DFT results

According to PBEsol + Boltzmann transport with a constant relaxation time, CoHfAs in Pnma, orthorhombic (r²SCAN geometry, b < a < c setting) (remark: the same calculation in r2SCAN missed its lab check on Hall coefficients for a constant mean free path; its Fermi surface is small, so slight doping could change this greatly) has a normal Hall coefficient at 295 K (low field along a, negative for n-type conduction) of -245 ×10⁻¹⁰ m³/C, an ordinary low-field Hall coefficient RH for B ∥ b at 295 K (negative for electrons) of -16.3 ×10⁻¹⁰ m³/C, a low-field ordinary Hall coefficient RH at 295 K for B ∥ c of 162 ×10⁻¹⁰ m³/C and an ordinary Hall coefficient R0 in the weak-field limit at 295 K, averaged over directions (negative for electron-like carriers) of -33.0 ×10⁻¹⁰ m³/C.